Computed values

At the PBEsol level, ordered CsTa0.5Nb0.5O3 (No. 160) shows a density of 7.261 g/cm³, a mean distance to the nearest neighbour of 2.084 Å, a lattice constant a of 5.893 Å, a lattice constant c of 14.50 Å and a mean distance from the Cs site to its 12 nearest neighbours of 2.954 Å.

According to evGW@r2SCAN, ScCuO2 (C2/m) has a computed band gap of 4.26 eV. As measured, ScCuO2 (phase not stated) has an optical gap of 3.3 eV.